DFT results

| compound | space group | case | functional | remark | result | measured |
|---|---|---|---|---|---|---|
| Mg1 O5 Ta3 | #2 | - | r²SCAN | - | shear modulus 97 GPa; elastic modulus 242 GPa | - |
| Na6Ni3Sn7O20 | P-1 | - | r2SCANh | - | atomic volume 12.7 A^3/atom | - |
| Fe1 Na2 S4 Si1 | #23 | - | r²SCAN | - | crystal density 1.99 g/cm^3; energy relative to competing phases 81 meV per atom; cohesive energy (E_coh) 3.86 eV/atom | - |
| B1 Be2 F2 O3 Rb1 | #155 | - | HSE | - | formation energy per atom -2.95 eV/atom | - |
| Na1 O6 Os1 Ra2 | #166 | - | r²SCAN | - | calculated energy band gap 0.00 eV | - |
| K2 S11 Si5 | #1 | gap: HSE06, wavelength: 589, thickness: 500 | r2SCAN+rVV10 with independent particles and HSE06's gap, where absorption reaches 1 per μm | - | photon energy at α = 1 × 10⁴ cm⁻¹ 3.72 eV | - |
| Ge1 Pt1 Th1 | #186 | - | GGA-PBE | - | net magnetic moment μ 0.00 μB per atom | - |
| CsBaNb2S6 | P-3m1 | - | r²SCAN | - | atomic volume 25.6 A^3/atom | - |
| Rh2IrO6 | P21/c | - | r²SCAN | the magnetic order is undecided | largest atomic magnetic moment 0.20 μ_B; saturation magnetic polarisation J_s 0.09 T; absolute spin polarisation at the Fermi level 14 %; min(E_non-FM) − E_FM 3 meV per magnetic atom | - |
| Cl9 Pd2 Rb5 | #12 | - | r2SCAN+rVV10 | - | calculated minimum direct energy gap 1.08 eV | - |
| Cl6 Cs2 Na1 Pb1 | #225 | - | r2SCAN+rVV10 | - | atomic volume 30.8 A^3/atom | - |
| Ba2CdP2 | Ibam | - | GGA-PBE | - | calculated minimum direct energy gap 0.97 eV | - |
| zinc-blende BeS | F-43m | - | GGA-PBE | - | crystal density 2.35 g/cm^3; energy relative to competing phases -1071 meV per atom; cohesive energy (E_coh) 4.47 eV/atom | density = 2.36 g/cm³ (cubic, 298 K), cohesive energy = 824 kJ/mol (heats of formation) |
| Li3 Ni4 O7 | #146 | - | r²SCAN | - | calculated minimum direct energy gap 0.44 eV | - |
| Mo4 Ni1 Se1 Ta4 | #129 | - | r2SCAN+rVV10 | - | formation energy per atom -0.28 eV/atom | - |
| Br2 Mn1 | #63 | - | r2SCAN+U+rVV10 | - | crystal density 4.27 g/cm^3 | Br2 Mn1 (CdI2 type, P-3m1): density = 4.385 g/cm³ (298 K, pycnometry in toluene) |
| Ge2 La1 Rh3 | #191 | - | r²SCAN | - | formation energy per atom -0.88 eV/atom | - |
| Br3 K1 Mn1 | #62 | - | r2SCAN+U+rVV10 | - | crystal density 3.88 g/cm^3; energy relative to competing phases 22 meV per atom | density = 3.85 g/cm³ (NH4CdCl3 type, powder, 298 K, pycnometry) |
| Br6 La1 Na3 | #163 | - | HSE | - | calculated energy band gap 5.74 eV | - |
| As2 Sn6 Te3 | #166 | - | r2SCAN+rVV10 | - | formation energy per atom -0.16 eV/atom | - |
| LiBeAs | F-43m | - | r²SCAN | - | formation energy per atom -0.51 eV/atom | - |
| Br1 Cl1 Eu2 F2 | #51 | - | r²SCAN | - | formation energy per atom -3.38 eV/atom | - |
| F6 In1 K3 | #14 | - | GGA-PBE | - | calculated minimum direct energy gap 5.45 eV | - |
| P5 Te1 | #12 | - | r2SCAN+rVV10 | - | calculated ΔE (lowest direct gap − fundamental gap, free-standing 1L) 0.32 eV; ionisation energy of a free-standing layer 4.79 eV; vacuum level difference across the freestanding monolayer 0.00 eV; calculated band gap increase from bulk to freestanding monolayer 0.71 eV; areal magnetization of an isolated monolayer 0 μB per nm² | - |
| La2 Mn2 N1 Si2 | #137 | - | r²SCAN | - | net magnetic moment μ 0.00 μB per atom | - |
| Ca4Fe2Ti2O11 | Cc | - | r²SCAN | - | calculated minimum direct energy gap 1.15 eV | - |
| CsCl-type HfOs | - | no spin | GGA-PBE | - | bulk modulus B_0 223 GPa | - |
| Hf9 Pt1 Re3 Si1 | #194 | - | r²SCAN | - | net magnetic moment μ 0.00 μB per atom | - |
| As1 Ba1 Mn2 Sb1 | #107 | - | r²SCAN | - | crystal density 5.74 g/cm^3; energy relative to competing phases 13 meV per atom; cohesive energy (E_coh) 3.64 eV/atom | - |
| rock-salt LiBr | - | - | r²SCAN | - | high-frequency dielectric constant ε_∞ (r2SCAN) 3.25 | electronic permittivity = 3.16 (NaCl structure, 290 K) |
| johannsenite (CaMnSi2O6) | - | double counting: following, kelvin: 600 | PBEsol+DMFT at 600 K, paramagnetic | - | paramagnetic DFT+DMFT gap 4.8 eV; max. long-lived local moment m_z (DMFT, PM phase) 4.9 μ_B; max. local √⟨m_z²⟩ (DMFT) 4.87 μ_B | - |
| F12 Fe5 | #65 | - | r2SCAN+U | - | formation energy per atom -2.54 eV/atom | - |